compound	case	functional	remark	electric quadrupole coupling constant C_Q of the O-17 nucleus [MHz]
low-density a-InGaZnO4 (ρ = 4.75 g/cm³)	O atom (bonded to 1 Ga and 2 Zn at 1.77 to 1.90 Å), quenched, defect-free, sample ID 3	r²SCAN with semicore states	such values missed their lab check; a learned potential made the glass	4.75